First-principles data

- O-vacancy defect in low-density a-InGaZnO4 (4.75 g cm⁻³), realization no. 5 of the 168-atom cell: HSE06 (relaxed in HSE06) + transition-state theory with r²SCAN prefactors (remark: a learned potential made the glass; not checked against measurements; corrected for the glass's own relaxation) log10 of the diffusivity's Arrhenius prefactor in cm²/s (charge +2, 100 to 400 °C) -1.4
- interstitial H in amorphous In-Zn oxide (In:Zn = 2:1), 168-atom sample no. 2: DD-PBE0 + transition-state theory with r²SCAN prefactors (remark: a learned potential made the glass; the activation energy is too high, to judge by measurements) log10 of the diffusivity's Arrhenius prefactor in cm²/s (charge +1, 100 to 400 °C) -0.5